Computed values

| Formula | Space group | Functional | Unscreened plasma energy of the conduction electrons [eV] | Lowest principal unscreened plasma frequency [eV] | Energy of the lowest plasmon mode [eV] | Quasi-static Q_LSPR (−ε1/ε2) at 633 nm | Solar absorptance of an opaque sample [%] | Visible light transmission (VLT) through a 10 nm film [%] |
|---|---|---|---|---|---|---|---|---|
| Ag9Ga2La3 | #71 | DFT (r2SCAN) | 3.17 | 2.48 | 10.18 | 0.69 | 33 | 30 |